Calculated properties

1. C at the coincidence boundary between Ru (0001) and trigonal α-quartz SiO$_2$ (0001) terminated by O, substituting for Ru 1.5 Å from the interface plane, one solute atom per 0.82 nm², matched at 13:4 surface cells, rotated by 13.9°, SiO$_2$ strained by -0.9% and -0.9%: DFT-r2SCAN (remark: not checked against measurements; an idealized interface, with no sites tried inside the SiO2; the solute relaxes over 1 Å off that site) segregation energy from an interstitial site in bulk Ru (negative if bound) -0.89 eV
2. vitreous GeS$_2$, one H2 molecule, at rest in the deepest energy well of a single cell, centered 3.26 Å from the closest atom of the undisturbed matrix, with a closest contact of 3.18 Å between H and S: r2SCAN+rVV10 (remark: a learned potential made the glass) Bader charge of the molecule -0.01 e, bond length in the molecule 0.746 Å, largest displacement of an atom of the glass 0.03 Å, strain energy of the glass 0.00 eV
3. gas-phase ion-pair formation e⁻ + YCl2(OMe) → YCl2⁺ + OCH3⁻ + e⁻: PBE0-D3(BJ)//ωB97X-D3(BJ) (remark: not checked against measurements) thermochemical threshold energy at 0 K 10.04 eV
4. W (110), bare, reaction SiMe2Cl2 → SiC2H6* + Cl* + Cl* (SiMe2Cl2 = dichlorodimethylsilane), cell footprint 1.13 nm²: optB88-vdW//r2SCAN+rVV10 (remark: not checked against measurements) reaction energy (from the separated reactants to the adsorbed products, with the surface annealed) -3.02 eV
5. amorphous-phase InGaZnO$_4$, In atom (bonded to 5 O; 3.42 Å from the defect) at interstitial H (charge -1; as H on metal; nearest metals Zn at 1.7 Å, Ga at 1.8 Å, Zn at 2.7 Å, Ga at 2.9 Å and Zn at 3.0 Å): DFT-r2SCAN (remark: not checked against measurements; a learned potential made the glass; usually not the lowest form at this charge; without the cell's charged background, about 0.2 eV higher per unit of positive charge; with the core hole its sign may differ) initial-state In 1s binding-energy shift (relative to its element's mean in the defect-free film) 0.17 eV, initial-state In 1s binding-energy shift (relative to the same atom without the defect) -0.18 eV
6. the reaction SiHCl* → SiCl* + H* on Mo(321): harmonic transition-state theory on RPBE//rev-vdW-DF2 log10 of the forward rate constant in s⁻¹ (200 °C) 13.0, log10 of the forward rate constant in s⁻¹ (300 °C) 13.1, log10 of the forward rate constant in s⁻¹ (400 °C) 13.1, log10 of the backward rate constant in s⁻¹ (300 °C, per site at unit coverages) 7.9
7. orthorhombic Ta$_3$N$_5$, Mg at the Ta position ($\mathrm{Mg_{Ta}}$), Wyckoff position 8f, coordinated by 6 N at 2.09 Å on average, all Δμ = 0: r2SCAN with HSE06 band edges (remark: not checked against measurements) formation energy with Fermi level in mid gap 4.04 eV, most stable charge with Fermi level in mid gap -3 e
8. amorphous SiO2 with 4.1 OH per nm², reaction benzotriazole → C6H4N3* + H* (by N-H scission, opening one of the surface's Si-O bonds), 1.45 nm² cell, gas at 10 Pa: transition-state theory on optB88-vdW//r2SCAN+rVV10 (remark: r2SCAN+rVV10 missed its lab check on sticking probabilities; one patch of a glass that a learned potential made; the product can fall back, so it assumes a further step that takes 1 s; the slab has a lower form; with estimated vibrations) log10 of the net rate per site in s⁻¹, ignoring competing reactions (150 °C) -12.0, log10 of the net rate per site in s⁻¹, ignoring competing reactions (250 °C) -9.9, log10 of the net rate per site in s⁻¹, ignoring competing reactions (350 °C) -10.1, log10 of the net rate per site in s⁻¹, ignoring competing reactions (450 °C) -10.8
9. HfO$_2$ (polar orthorhombic Pca2₁) doped with Gd on 12.5% of the cation sublattice and charge-balanced by vacancies on 3.12% of O sites, (001) film, +2% biaxial strain, Hf$_{28}$Gd$_4$O$_{62}$ SQS cell, single domain, axis 1 = long axis, axis 3 ∥ P (fluorite reference): r2SCAN+rVV10 clamped-ion piezoelectric constant e33 0.46 C/m², internal-strain part of the piezoelectric constant e33 -2.72 C/m², clamped-ion elastic constant C33 406 GPa
10. GaN, B at the Ga position complexed with a N interstitial ($\mathrm{B_{Ga}}$–$\mathrm{N_{i}}$), charge state -1: DFT-r2SCAN Bader charge of Ga (mean over 3 atoms 3.2 Å from the defect's centre) 1.61 e, Bader charge of N (mean over 2 atoms 3.3 Å from the defect's centre) -1.61 e, Bader charge of Ga (mean over 2 atoms 3.6 Å from the defect's centre) 1.60 e
11. a-In–Ga–Zn–O with cation ratio In:Ga:Zn = 1:1:4, In atom (bonded to 6 O; 3.61 Å from the defect) at interstitial H (charge -1; as a hydroxyl; nearest metals Ga at 2.5 Å, Zn at 2.6 Å, Zn at 2.6 Å, In at 2.6 Å and Zn at 2.7 Å): DFT-r2SCAN (remark: not checked against measurements; a learned potential made the glass; it may ionize in a larger cell; metals trap two of the electrons, and in HSE06 such forms are almost never as stable as charge +1; without the cell's charged background, about 0.2 eV higher per unit of positive charge; with the core hole its sign may differ) initial-state In 1s binding-energy shift (relative to its element's mean in the defect-free film) 0.20 eV, initial-state In 1s binding-energy shift (relative to the same atom without the defect) 0.13 eV
12. rutile TiO2 with 2 Sc for Ti and 1 O vacancy in 8 formula units, lowest arrangement found, (001) film at 0% biaxial strain, space group Imm2, the ideal rutile cell's axes a ≤ b: DFT (LDA) (remark: the same calculation in PBEsol on the r2SCAN+rVV10 structure missed its lab check) optical permittivity along a 5.84, optical permittivity along b 5.84, optical permittivity along c 6.52
13. the reaction NH3* → NH2* + H* on Ru(0001) precovered with 1.3 dmbd per nm², 1.59 nm² cell, dmbd: 2,3-dimethylbutadiene: optB88-vdW//rev-vdW-DF2 (remark: the same calculation in rev-vdW-DF2 missed its lab check on clean surfaces' barriers) activation barrier from the adsorbed reactant 1.14 eV, reverse activation barrier from the separately adsorbed products 1.38 eV
14. reaction MoO(OH)* + H* → MoO* + H$_2$O* on Si-terminated tetragonal MoSi$_2$(112): optB88-vdW//rev-vdW-DF2 (remark: the same calculation in rev-vdW-DF2 missed its lab check; the saddle is only one stage's, and another may be higher; DFT didn't follow the whole path) activation barrier from the separately adsorbed reactants 1.62 eV
15. gas-phase dissociative electron attachment e⁻ + TeCl(OEt) → TeCl + OEt⁻: B2GP-PLYP-D3(BJ)//ωB97X-D3(BJ) (remark: not checked against measurements) thermochemical threshold energy at 0 K 0.65 eV
16. cubic rocksalt (B1) Al$_{0.75}$Sc$_{0.25}$N doped with titanium on 18.8% of the cation sites, charge-balanced by vacancies on 6.25% of the cation sites, zero pressure, one Al$_{24}$Sc$_{12}$Ti$_9$N$_{48}$ SQS: HSE06 on r2SCAN+rVV10 geometries (remark: not checked against measurements) highest filled level relative to the wurtzite phase's (aligned at the anions) 0.00 eV, lowest empty level relative to the wurtzite phase's (aligned at the anions) -1.02 eV